Simulation summary

amorphous Ga-Zn oxide (Ga:Zn = 5:1), Ga atom (bonded to 4 O; 2.47 Å from the defect) at an O vacancy holding two H (charge +2; as one H on metal and a hydroxyl; the missing O was bonded to 3 Ga; nearest metals Ga at 1.8 Å, Ga at 1.9 Å, Ga at 2.2 Å, Ga at 3.4 Å and Ga at 3.7 Å); r2SCAN (remark: not checked against measurements; a learned potential made the glass; without the cell's charged background, about 0.2 eV higher per unit of positive charge; with the core hole its sign may differ); initial-state Ga 1s core-level shift (CLS) from the mean Ga binding energy in the defect-free film: -0.54 eV; ΔE<sub>B</sub>(Ga 1s, initial state) with respect to the same site in the defect-free cell: 0.41 eV
CHOH* → HCO* + H* on Co/Si-terminated CoSi<sub>2</sub>(110); rev-vdW-DF2; length of the breaking O-H bond in the transition state: 1.31 Å; absolute value of the transition-state imaginary frequency, frozen slab: 1277 1/cm; net atomic Bader charges summed over the adsorbate in the transition state: -1.35 e; ZPVE correction to the forward barrier height: -0.19 eV
the second transition state in the aqueous cleavage of the Sn-O bond of Sn(OH)3-OSi(OH)3 (a cluster model of a silicate of Sn) by HF, 3 further explicit waters, etchant at 1 mol/L, a path on which the metal first binds the new group; at this point: Sn-O breaks; ωB97M-V/SMD//B3LYP-D4; bond order (Wiberg) of the Sn–O linkage to the departing fragment: 0.05; central Sn atomic charge (IAO): 2.03 e; leaving O atom charge (IAO): -0.92 e
alpha-GeSe in Pnma, B on Ge's site; DD-RSH-CAM; shortest B–Se bond length, q = +1: 1.94 Å; distance of the B atom from the lattice site, charge +1: 1.18 Å; shortest B–Se bond length, q = -1: 2.01 Å; distance of the B atom from the lattice site, charge -1: 1.68 Å
germanium interstitial in amorphous Al<sub>2</sub>O<sub>3</sub>, q = +2, midgap Fermi level, mean over the most stable site in each supercell; DD-PBE0 on r2SCAN geometries (remark: not checked against measurements; a learned potential made the glass); solution energy relative to a free Ge atom: -3.09 eV
the gas-phase dissociation AlH2I⁻ → AlHI⁻ + H; ωB97M-V//ωB97X-D3(BJ) (remark: not checked against measurements); dissociation energy at 0 K: 2.37 eV
gas-phase reaction TaF4(OiPr) → TaHF4 + Me2CO; transition-state theory on ωB97M-V (remark: not checked against measurements; the saddle lies below the separated products); decadic logarithm of k∞ in s⁻¹ at a temperature of 200 °C: -5.4; decadic logarithm of k∞ in s⁻¹ at a temperature of 300 °C: -2.3; decadic logarithm of k∞ in s⁻¹ at a temperature of 400 °C: -0.1
gaseous ReO2H, name: hydridodioxorhenium; binary-encounter-Bethe (BEB) theory on Hartree-Fock orbitals with an ωB97M-V threshold (remark: not checked against measurements; its ionization threshold is unsure; Hartree-Fock's electronic state may differ from DFT's; a ground state's spin is unsure); peak electron-impact TICS: 6.93 Å²; energy of the electron-impact ionisation cross-section maximum: 92 eV
zinc-blende AlAs in F-43m, interstitial H, in the lowest form on its migration path; r2SCAN (remark: not checked against measurements); ΔV<sub>rel</sub> (q = +1, E<sub>F</sub> = E<sub>V</sub>): 10.6 Å³; V<sub>rel</sub> (q = +1, E<sub>F</sub> = CBM): 7.5 Å³
bond scission of adsorbed NH<sub>2</sub>NH that gives NHNH* and H* on rhodium (211); rev-vdW-DF2 (remark: this method missed its lab check); activation barrier relative to the adsorbed reactant: 0.96 eV
aqueous conversion of [Ni(OH)2(H2O)4]⁺ (octahedral, doublet) to [NiO(H2O)5]⁺ (octahedral, quartet), balanced with H2O(l); PBE0-D3(BJ)/SMD//B3LYP-D4 with no outer waters (remark: not checked against measurements); ΔG°(25 °C): -1.8 kJ/mol
O diffusion along the Σ13 (431)[-111] symmetric tilt grain boundary in bcc Mo; r2SCAN (remark: this method missed its lab check); segregation energy relative to the most stable site in bulk Mo (negative = favourable): -2.30 eV
electron-impact fragmentation of GeCl<sub>2</sub>(NH<sub>2</sub>)<sub>2</sub> gas into the cation GeCl(NH<sub>2</sub>)<sub>2</sub>⁺ and the atomic anion Cl⁻; r2SCAN-D4//ωB97X-D3(BJ) (remark: not checked against measurements); thermodynamic threshold (T = 0 K): 7.40 eV
gas-phase reaction Ag(iPrCp) → Ag + iPrCp; a collision-limit estimate on CCSD(T)//PBE0-D3(BJ) (remark: not checked against measurements); log10 of the upper limit to the high-pressure-limit rate constant (s⁻¹) at 200 °C: 0.3; log10 of the upper limit to the high-pressure-limit rate constant (s⁻¹) at 300 °C: 3.2; log10 of the upper limit to the high-pressure-limit rate constant (s⁻¹) at 400 °C: 5.2
gaseous InMe2(PH3), name: dimethyl(phosphine)indium; ωB97X-D3(BJ); zero-point energy: 2.629 eV
bond scission of adsorbed CH<sub>2</sub>C(CH)OH that gives CH<sub>2</sub>C(CH)O* and H* on ruthenium (10-15); optB88-vdW//rev-vdW-DF2 (remark: not checked against measurements); reaction energy with each species adsorbed separately: -0.76 eV